Simulation summary

Y3Ru3Zn (space group Cmcm) / r²SCAN / ε1 at 633 nm -2.0 / imaginary relative permittivity (2nk) at 633 nm 24
Bi₂Cu₂InO₄S₂ (space group I4/mmm) / r2SCAN+rVV10 / number of electrons in occupied 6s states per Bi atom 1.7 / bismuth 6s band centre (filled states only, Fermi level at zero) -9.33 eV / number of electrons in occupied 6p states per Bi atom 1.5 / bismuth 6p band centre (filled states only, Fermi level at zero) -4.44 eV / number of electrons in occupied 3d states per Cu atom 9.6 / copper 3d band centre (filled states only, Fermi level at zero) -2.45 eV
CsC4O2N2H3S (space group C2/m) / r²SCAN / G 7.2 GPa / Young's modulus of elasticity 18.7 GPa / Poisson's coefficient ν 0.29 / density ρ 2.50 g/cm^3 / bulk modulus −V(∂P/∂V) 9.8 GPa / AU 8.1
Ti₄Zn₂O (space group Fd-3m) / r²SCAN / stiffness matrix element C11 287 GPa / stiffness matrix element C12 83.0 GPa / stiffness matrix element C44 57.2 GPa